Ag8Au2Sn [No. 12] / r2SCAN / ρλ along the worst axis: 13.7 ×10⁻¹⁶ Ω m²
AgPtTe4 [C2/m] / r2SCAN+rVV10 / ρλ along the worst axis: 20.9 ×10⁻¹⁶ Ω m²
ZrCuAu [No. 107] / r2SCAN / ρλ along the worst axis: 45.9 ×10⁻¹⁶ Ω m²
Ti6Sn2O [No. 139] / r2SCAN / ρλ along the worst axis: 47.6 ×10⁻¹⁶ Ω m²
Hf3TiPt2N [No. 71] / r2SCAN / ρλ along the worst axis: 76.1 ×10⁻¹⁶ Ω m²
ordered Pt2Ga0.5Al0.5 [No. 63] / r2SCAN / ρλ along the worst axis: 21.2 ×10⁻¹⁶ Ω m²
NbZn15 [No. 187] / r2SCAN / ρλ along the worst axis: 20.3 ×10⁻¹⁶ Ω m²
Ru4Ga3Ge [No. 47] / r2SCAN / ρλ along the worst axis: 8.27 ×10⁻¹⁶ Ω m²